DFT results

Calculations on an In atom (neighbours O at 2.05, 2.11, 2.16, 2.20, 2.23 and 2.37 Å; nearest metal Zn at 2.97 Å) in amorphous InGaZnO4 of low density (5.53 g/cm³) (defect-free, quenched sample 7) with LAK ΔSCF on r²SCAN geometries (remark: not checked against measurements; a learned potential made the glass) yield a core-electron binding energy shift ΔCEBE of In 3d from the In mean in the defect-free film of -0.08 eV.